According to r²SCAN+rVV10, a shorted capacitor of polar (Pca21) HfO2 (001) between Ta(110) electrodes (8 cation planes thick, bcc Ta strained to fit the film, abrupt single-domain model, polarization counted from cubic fluorite, at the interface that the polarization points away from) (remark: not checked against measurements) has an interfacial O–Ta contact density (O in the film, Ta in the electrode) of 22.9 per nm², a length of the shortest contact between oxygen in the film and tantalum in the electrode of 2.11 angstrom, a ⟨d⟩ of O(film)–Ta(electrode) contacts of 2.23 angstrom, an interfacial Hf–Ta contact density (Hf in the film, Ta in the electrode) of 29.3 per nm², a length of the shortest contact between hafnium in the film and tantalum in the electrode of 2.95 angstrom and a ⟨d⟩ of Hf(film)–Ta(electrode) contacts of 3.54 angstrom.
According to r²SCAN, an O atom (bonded to 1 In and 2 Ga; 3.86 Å from the defect) at interstitial H (charge +1; as a hydroxyl; nearest metals Ga at 2.3 Å, Zn at 2.4 Å, Zn at 2.7 Å, Zn at 2.7 Å and Ga at 3.2 Å) in amorphous In-Ga-Zn oxide (In:Ga:Zn = 1:3:2) (remark: such values missed their lab check; a learned potential made the glass) has an oxygen-17 quadrupolar coupling C_Q of -2.70 MHz and an electric-field-gradient (EFG) asymmetry η of 0.69.
At the RPBE on r²SCAN geometries level, germanium interstitial in amorphous TaN (relaxed from the largest voids, mean over sites) (remark: the same calculation in r2SCAN missed its lab check; a learned potential made the glass; the glass settled further at some sites; some hops don't start from their lowest state; single hops understate the barrier to diffusion) shows a minimum migration energy for one hop of 2.53 eV and a saddle-point solution energy of the lowest-barrier hop vs. bulk Ge of 3.94 eV.
According to CCSD(T)//ωB97X-D3(BJ), the gas-phase dissociation MoOCl(NH2) → MoCl(NH2) + O (remark: not checked against measurements; some of this molecule's thresholds have a large triples correction; a ground state's spin is unsure) has a 0 K bond dissociation energy of 6.60 eV.
According to optB88-vdW//rev-vdW-DF2, SiH3 adsorbed on Mo(110) precovered with 10.7 F per nm² (1.12 nm² cell) (remark: the same calculation in rev-vdW-DF2 missed its lab check on clean surfaces; the layer rearranges into a higher form than its reference, and a lower one may exist; an adsorbed state may be short-lived; the layer has a lower arrangement that the search missed) has an energy of formation from SiH$_{4}$(g) and H$_{2}$(g) of -1.56 eV and an adsorption energy difference from the bare surface (positive if weaker) of 0.39 eV.
According to B2GP-PLYP-D3(BJ)//ωB97X-D3(BJ), gaseous CuCp(CNMe) (name: (cyclopentadienyl)(methyl isocyanide)copper) (remark: not checked against measurements) has a vertical IE of 7.19 eV and an adiabatic IE of 7.10 eV.
According to transition-state theory on r²SCAN+rVV10, pinacolborane adsorbed on amorphous Si3N4 with 4.3 NH2 and 4.3 NH per nm² (1.16 nm² cell, gas at 10 Pa) (remark: not checked against measurements; one patch of a glass that a learned potential made; the slab has a lower form) has a base-10 logarithm of the equilibrium fractional coverage of the intact adsorbate at 250 °C, without reactions of -6.0.
According to DLPNO-CCSD(T)/CBS//B3LYP-D4 plus ωB97M-V/SMD solvation, the aqueous cleavage of the Si-H bond of Si(SiH3)3-H (a cluster model of silicon) by two HF (3 further explicit waters, etchant at 1 mol/L, its parts already together, direct path with no adduct) (remark: this method missed its lab check) has a ΔG of the reactant complex vs. separated reactants (25 °C) of 36.8 kJ mol⁻¹, a Gibbs free energy of activation for Si–F bond formation, Si–H bond cleavage and 5 H transfers at 25 °C relative to the separated reactants of 118.0 kJ mol⁻¹ and a ΔG of the product complex vs. separated reactants (25 °C) of -14.5 kJ mol⁻¹.
According to rev-vdW-DF2, the reaction CH2CHCCH2O* + O* → CHCHCCH2O* + OH* on Ru(10-15) (remark: not checked against measurements) has a surface reaction energy ΔE, each adsorbate in its own cell of 0.00 eV.
At the optB88-vdW//rev-vdW-DF2 level, the reaction HCl* → Cl* + H* on Co/Si-terminated CoSi(100) precovered with 8.5 Cl per nm² (1.17 nm² cell) (remark: the same calculation in rev-vdW-DF2 missed its lab check on clean surfaces' barriers; the surface itself rearranges; the layer rearranges into a higher form than its reference, and a lower one may exist) shows a reverse reaction barrier with respect to separately adsorbed products of 0.42 eV.
According to HSE, an O vacancy near the interface of amorphous SiO2 on amorphous InGaZnO4 (model 2) (2.3 Å into the amorphous InGaZnO4 from interface 1, at a site bonded to 1 Ga + 1 In + 1 Zn) (remark: one site in one model; shallow levels aren't counted; the defect moves or rebonds away from this site; a lower structure may be missing) has a stable charge state across the a-InGaZnO$_{4}$ band gap of 2 e.
At the ωB97M-V/SMD//B3LYP-D4 with 12 explicit outer waters level, the aqueous equilibrium [MoO(OH)3(H2O)] + NH2OH ⇌ [MoO(NH2OH)(OH)3] + H2O (ligand, in any protonation state: hydroxylamine) (remark: not checked against measurements, and ωB97M-V/SMD's mean absolute error on binding constants is 1.8 log units) shows a log K at 25 °C of 3.2 and a standard reaction free energy ΔG° at 25 °C of -18.4 kJ mol⁻¹.